* AsGa₂Rh₅ (Pbam, no. 55): DFT (r2SCAN) net spin moment 0.00 Bohr magnetons per atom
* NaGa(CO3)2 (R-3): DFT (r2SCAN) ΔE_f -1.77 eV/atom